[r2SCAN] monoclinic Cu2K2S4Th (space group C2/m): mean on site force constant (K) = 31 N/m, mean on site force constant (Cu) = 47 N/m, mean on site force constant (Th) = 198 N/m, mean on site force constant (S) = 101 N/m
[r2SCAN+U] MgVO2 (space group Fd-3m): mean on site force constant (Mg) = 179 N/m, mean on site force constant (V) = 244 N/m, mean on site force constant (O) = 193 N/m
[r2SCAN+U] hexagonal Co6O11Sr (space group P63/mmc): mean on site force constant (Sr) = 94 N/m, mean on site force constant (Co) = 455 N/m, mean on site force constant (O) = 266 N/m
[r2SCAN+U+rVV10] monoclinic MnO4Pd (space group C2/m): mean on site force constant (Mn) = 420 N/m, mean on site force constant (Pd) = 622 N/m, mean on site force constant (O) = 247 N/m
[r2SCAN] monoclinic beryllium diphosphide (BeP2) (space group P21/c): mean on site force constant (Be) = 159 N/m, mean on site force constant (P) = 237 N/m
[r2SCAN+rVV10] orthorhombic gold(II) fluoride (AuF2) (space group Cmce): mean on site force constant (Au) = 244 N/m, mean on site force constant (F) = 90 N/m
[r2SCAN+rVV10] PbO (space group Pmn21): mean on site force constant (Pb) = 137 N/m, mean on site force constant (O) = 108 N/m
[r2SCAN] orthorhombic AlAuCa (space group Pnma): mean on site force constant (Ca) = 74 N/m, mean on site force constant (Au) = 82 N/m, mean on site force constant (Al) = 84 N/m
[r2SCAN] ilmenite-type zinc tin trioxide (space group R-3): mean on site force constant (Zn) = 125 N/m, mean on site force constant (Sn) = 429 N/m, mean on site force constant (O) = 208 N/m
[r2SCAN+rVV10] orthorhombic Cs2Pd3S4 (space group Fmmm): mean on site force constant (Cs) = 29 N/m, mean on site force constant (Pd) = 190 N/m, mean on site force constant (S) = 134 N/m
[r2SCAN+U] LiGaV4O8 (space group I-4): mean on site force constant (Li) = 76 N/m, mean on site force constant (Ga) = 306 N/m, mean on site force constant (V) = 315 N/m, mean on site force constant (O) = 225 N/m
[r2SCAN] RbZn2(HPO4)(PO4) (space group P-1): mean on site force constant (Rb) = 38 N/m, mean on site force constant (Zn) = 192 N/m, mean on site force constant (H) = 209 N/m, mean on site force constant (P) = 1029 N/m, mean on site force constant (O) = 365 N/m
[r2SCAN] CoSn (space group P6/mmm): mean on site force constant (Co) = 131 N/m, mean on site force constant (Sn) = 141 N/m
[r2SCAN] Cu2ZrTe2S (space group C2/m): mean on site force constant (Cu) = 76 N/m, mean on site force constant (Zr) = 167 N/m, mean on site force constant (Te) = 124 N/m, mean on site force constant (S) = 128 N/m
[r2SCAN] rhombohedral cesium hexafluoroaurate(V) (CsAuF6) (space group R-3): mean on site force constant (Cs) = 30 N/m, mean on site force constant (Au) = 1009 N/m, mean on site force constant (F) = 157 N/m
[r2SCAN+rVV10] Ba3VS5 (space group Pnma): mean on site force constant (Ba) = 66 N/m, mean on site force constant (V) = 338 N/m, mean on site force constant (S) = 105 N/m
[r2SCAN+U] Mn2CrSbO6 (space group P21/c): mean on site force constant (Mn) = 134 N/m, mean on site force constant (Cr) = 327 N/m, mean on site force constant (Sb) = 577 N/m, mean on site force constant (O) = 212 N/m
[r2SCAN] spinel mercury thiochromite: mean on site force constant (Hg) = 79 N/m, mean on site force constant (Cr) = 189 N/m, mean on site force constant (S) = 150 N/m
[r2SCAN] orthorhombic B2CoY (space group Pnma): mean on site force constant (Y) = 200 N/m, mean on site force constant (Co) = 162 N/m, mean on site force constant (B) = 231 N/m
[r2SCAN] rhombohedral dysprosium(III) formate (Dy(HCO2)3) (space group R3m): mean on site force constant (Dy) = 202 N/m, mean on site force constant (H) = 228 N/m, mean on site force constant (C) = 941 N/m, mean on site force constant (O) = 430 N/m
[r2SCAN+U] tetragonal CoGaO4Rh (space group P4122): mean on site force constant (Co) = 177 N/m, mean on site force constant (Ga) = 271 N/m, mean on site force constant (Rh) = 551 N/m, mean on site force constant (O) = 240 N/m
[r2SCAN] tetragonal Li2S4SnSr (space group I-42m): mean on site force constant (Li) = 39 N/m, mean on site force constant (Sr) = 56 N/m, mean on site force constant (Sn) = 254 N/m, mean on site force constant (S) = 111 N/m
[r2SCAN+rVV10] Ba2OS (space group Pmn21): mean on site force constant (Ba) = 85 N/m, mean on site force constant (O) = 56 N/m, mean on site force constant (S) = 73 N/m
[r2SCAN] hexagonal GaN3Sr3 (space group P63/m): mean on site force constant (Sr) = 108 N/m, mean on site force constant (Ga) = 269 N/m, mean on site force constant (N) = 144 N/m
[r2SCAN] orthorhombic AlNaP2S6 (space group Fdd2): mean on site force constant (Na) = 30 N/m, mean on site force constant (Al) = 132 N/m, mean on site force constant (P) = 391 N/m, mean on site force constant (S) = 160 N/m
[r2SCAN] rhombohedral AgF6Ru (space group R-3): mean on site force constant (Ag) = 65 N/m, mean on site force constant (Ru) = 812 N/m, mean on site force constant (F) = 148 N/m
[r2SCAN] A15 SnZr3: mean on site force constant (Zr) = 98 N/m, mean on site force constant (Sn) = 110 N/m
[r2SCAN+rVV10] As2Se2S (space group C2/m): mean on site force constant (As) = 119 N/m, mean on site force constant (Se) = 97 N/m, mean on site force constant (S) = 102 N/m
[r2SCAN+rVV10] hexagonal ordered W0.75Mo0.25Te0.5Se1.5 (space group P-6m2): mean on site force constant (W) = 336 N/m, mean on site force constant (Mo) = 332 N/m, mean on site force constant (Te) = 197 N/m, mean on site force constant (Se) = 191 N/m
[r2SCAN] triclinic BaH2O14P4Si (space group P-1): mean on site force constant (Ba) = 79 N/m, mean on site force constant (H) = 184 N/m, mean on site force constant (Si) = 496 N/m, mean on site force constant (P) = 1055 N/m, mean on site force constant (O) = 411 N/m
[r2SCAN] Ti3O3N2 (space group Cm): mean on site force constant (Ti) = 304 N/m, mean on site force constant (O) = 212 N/m, mean on site force constant (N) = 269 N/m
[r2SCAN] ZnSeF (space group C2): mean on site force constant (Zn) = 154 N/m, mean on site force constant (Se) = 139 N/m, mean on site force constant (F) = 109 N/m